Computed values

We ran HSE06 ΔSCF on r2SCAN geometries on an In atom (with a share of the trapped electrons; neighbours O at 2.11, 2.17, 2.21 and 2.54 Å; nearest metal Zn at 2.73 Å; 1.75 Å from the defect) at an O vacancy holding one H (charge -1; as H on metal; the missing O was bonded to 3 In and 1 Ga; nearest metals Zn at 1.4 Å, In at 1.8 Å, In at 2.3 Å, Ga at 3.0 Å and Ga at 3.5 Å) in amorphous InGaZnO4 of low density (5.53 g/cm³) (remark: not checked against measurements; a learned potential made the glass; metals trap two of the electrons, and in HSE06 such forms are almost never as stable as charge +1; includes a lasting rearrangement of the glass; without the cell's charged background, about 0.2 eV higher per unit of positive charge) and found that its In 3d BE shift vs. mean In BE of the defect-free film is -0.23 eV.